First-principles data

Compound & Case & Functional & Remark & min E$_{seg}$ vs. substitutional solute in bulk Cu (E$_{seg}$ < 0: segregation favored) [eV] \\
\hline
Ni at the Σ13 (510)[001] symmetric tilt grain boundary in fcc Cu & one solute atom per 0.98 nm² & RPBE & the same calculation in r2SCAN missed its lab check & 0.00 \\